Computed values

Calculations on the complex formed by Ti on the Si site and a F interstitial defect (Ti(Si)–Fᵢ) in 4H-silicon carbide (4H polytype, charge 0, spin 1/2, on the quasi-cubic site of Si, about Cs symmetry, nucleus: Si with 4 C at 1.83 to 1.91 Å, 3.23 Å from the atom with the most spin, mean of 2 alike) with PBEsol on HSE06 geometries (remark: this charge is never the stable one) yield a site spin magnetisation (Voronoi-cell integration) of 0.008 electrons.
Calculations on the complex formed by La on the Hf site and Sc on the Hf site (La(Hf)–Sc(Hf)) in baddeleyite-type hafnium oxide (charge -1, spin 1/2, about C1 symmetry, nucleus: Hf with 7 O at 2.05 to 2.22 Å, 3.05 Å from the atom with the most spin) with PBEsol on HSE06 geometries (remark: this charge is never the stable one) yield a site spin magnetisation (Voronoi-cell integration) of -0.004 electrons.